Q: What does r2SCAN give for CsPd2F5 in Imma?
A: The bulk modulus K is 40 GPa.

Task: estimate the r2SCAN result for YScPtGa in Amm2.
Answer: hyperbolic spectral bandwidth Δ(ħω) 0.00 eV and interband ε_2 averaged over 800–2500 nm 41

Task: estimate the r2SCAN shifted to the HSE06 gap result for Ti4Fe8GeSi3 in R-3m.
Answer: long-wavelength limit of the optical refractive index n_∞ 4.30, optical dielectric constant 18.5, RI at 589 nm 5.26, optical birefringence (λ → ∞) 0.001, birefringence value (Δn) at λ = 589 nm 0.014 and E_onset (direct absorption, α = 1/μm) 1.99 eV

Task: estimate the r2SCAN result for Sc5Pt2As in I4/mcm.
Answer: reflectivity at 450 nm 35 %, reflectivity at 550 nm 42 %, reflectivity at 633 nm 49 % and reflectivity at 650 nm 52 %

Q: What does r2SCAN shifted to the HSE06 gap give for Rb2ScSi4O10F in I4/m?
A: The ordinary-ray index of refraction at a wavelength of 589 nm is 1.58 and the refractive index n_c at 589 nm is 1.56.

Task: estimate the r2SCAN + SOC result for V12CrSi3 in Pmmm.
Answer: magnetocrystalline anisotropy coefficient 0.011 MJ/m³, anisotropy energy E_ani 0.014 meV per magnetic atom and total spin magnetisation (μ₀M_spin) 0.06 T

Task: estimate the r2SCAN+rVV10 result for La5RuTe2 in Pbam.
Answer: hyperbolic spectral bandwidth Δ(ħω) 0.00 eV and interband ε_2 averaged over 800–2500 nm 40

Q: What does r2SCAN+rVV10 give for Ba2CaSn2Sb4 in C2/m?
A: The 5p-projected electron count per Ba site in the occupied bands is 6.0, the Ba 5p-band center vs. E_F (occupied states) is -14.58 eV, the 5s-projected electron count per Sn site in the occupied bands is 1.7, the Sn 5s-band center vs. E_F (occupied states) is -7.28 eV, the 5p-projected electron count per Sn site in the occupied bands is 2.5 and the 5s-projected electron count per Sb site in the occupied bands is 1.7.